* cubic NbPtGa (F-43m, cubic): B1WC computed band gap 1.25 eV
* monoclinic ordered Sn0.625Si0.375 (Cm, monoclinic): revPBE0 computed band gap 1.05 eV
* trigonal Zr2SnS2Se4 (P3m1, trigonal): rVV10 V/N 25.3 A^3/atom
* Ba2AuO4 (I4/mmm): HSE06 hybrid DFT V/N 16.2 A^3/atom
* AgAsF4 (P4/mmm): r2SCAN meta-GGA ΔE_f -1.62 eV per atom
* tetragonal Ba3PtO4 (I4/mmm, tetragonal), -0.5% isotropic strain within the (001) plane: DFT (PBEsol) computed lowest direct bandgap 1.684 eV
* hexagonal Ti5AlC2 (P-6m2, hexagonal): r2SCAN meta-GGA (remark: doubtful) ab-plane electron-phonon resistivity at 300 K 20.54 μΩ·cm, phonon contribution to the c-axis resistivity at 300 K 200.6 μΩ·cm, λ_e-ph 1.929, electronic mean free path ℓ at 300 K 8.254 nm
* Cd4MgSe5 (R-3m): SevenNet-l3i5 (machine-learned potential) ΔE_f -0.62 eV per atom
* rhombohedral Sc2YAl2N5 (R3m, rhombohedral), +3% isotropic strain within the (0001) plane: HISS V/N 11.1 A^3/atom
* RbLuTe2 (R-3m): r2SCAN meta-GGA ΔE_f -1.58 eV per atom
* TiSi2C3 (I-4m2), +0.75% uniaxial strain along [001]: r²SCAN0 computed lowest direct bandgap 2.590 eV
* monoclinic Ni2Pt2Al (C2/m, monoclinic): DFT (PBEsol) electronic DOS in a window of about ±0.2 eV centered on the Fermi energy 1.149 states/eV per atom, G_H 71.95 GPa, Young's modulus E in the Hill approximation 195.4 GPa, ν (Hill average) 0.358, polycrystalline longitudinal sound velocity 4.857 km s⁻¹, speed of sound (shear waves, polycrystal) 2.284 km s⁻¹
* tetragonal CsRb2TaSe4 (I-42m, tetragonal): r2SCAN meta-GGA ΔE_f -1.33 eV per atom
* HfTi2Fe3Al6 (Imm2), on the lattice of HfTi2Ru3Al6: PBEsol0 computed lowest direct bandgap 1.478 eV
* monoclinic Zr2PbGeS6Se2 (Cm, monoclinic): DFT-LDA V/N 21.6 A^3/atom
* GaBr2I (P63/mmc), -1.5% biaxial strain in the (11-20) plane: WC strain energy 0.581 meV per atom, average in-plane normal stress (+ tensile, − compressive) -0.158 GPa